Simulation summary

When the (010) facet of monoclinic AuSe (C2/m) (film thickness 7.5 Å) is calculated with PET-OMAD-S (machine-learned potential), the surface energy is 0.88 J m⁻².

We ran PBEsol on the (112̄0) facet of AlN (film thickness 7.8 Å) and found that its surface energy is 2.43 J m⁻².

We ran PBE on the (010) surface of TiPtSiGe (Pmc21) (13.1 Å film) and found that its surface energy is 1.36 J m⁻².

When the (100) facet of orthorhombic Ga₂PAs (Pmn2₁) (film thickness 5.9 Å) is calculated with PBE, the surface energy is 0.59 J m⁻².